* interstitial O in amorphous In-Zn-O with an In/Zn atomic ratio of 1/3, charge -1, with O bonded to Zn at 1.93 Å, Zn at 2.04 Å, In at 2.24 Å, In at 2.25 Å: r²SCAN (remark: a learned potential made the glass) Bader charge of that O -1.14 e